r2SCAN on HSE06 geometries run on c-In₂O₃, oxygen-site carbon (CO), charge +3, spin 1/2, about C1 symmetry, nucleus: In with 5 O at 2.04 to 2.33 Å, 3.8 Å from the atom with the most spin (remark: this charge is never the stable one) finished: NQCC of ¹¹⁵In = 363 MHz, atomic spin population (Voronoi partitioning) = 0.032 electrons